First-principles data

amorphous form of InGaZnO₄, In atom (neighbours O at 2.15, 2.16, 2.20, 2.21, 2.26 and 2.35 Å; nearest metal Zn at 3.16 Å; 5.27 Å from the defect) at an O vacancy (charge +1; the missing O was bonded to 2 In and 2 Zn; nearest metals Zn at 1.9 Å, In at 2.1 Å, In at 2.4 Å, Ga at 3.0 Å and Zn at 3.4 Å) by r²SCAN (remark: a learned potential made the glass; it may ionize in a larger cell; this form is never the stable one in HSE06) -> spin-up minus spin-down s-electron count in the atomic PAW sphere 0.003 electrons, spin-up minus spin-down p occupancy of the atom's PAW sphere 0.000 electrons, nd↑ − nd↓ in the atom's PAW sphere 0.000 electrons